Calculated properties

Within DFT (r2SCAN), a near-interface dangling-bond defect on a Si atom bonded to three O atoms, in SiO$_{2}$ on the polar (0001)/(000-1) surfaces of 4H-SiC (4.6 Å into the amorphous SiO2 from interface 1, the Si face, (0001), of 4H-SiC against SiO2, total charge 0, reaction: Si-H + H2S → Si-SH + H2) (remark: one path at one site in one model; an end point may not be fully relaxed; the path dips below its end; the products have a lower arrangement; not checked against measurements) is found to have an energy of the final state relative to the neutral passivated site alone and H2S in the gas of 0.00 eV.